| Compound | Case | Method | Remark | Core-level Al 2p3/2 binding-energy shift (relative to the substrate's own line) [eV] |
|---|---|---|---|---|
| clean α-Al2O3(0001) surface | surface Al atom (bonded to 3 O, and to F of the adsorbate; 0.2 Å above the adsorbate-free surface's top heavy atom) beside intact adsorbed hexafluorobutadiene, surface coverage 0.73 nm⁻² | HSE06 ΔSCF on r2SCAN+rVV10 geometries | its lab check passed, but had no case like this | 0.41 |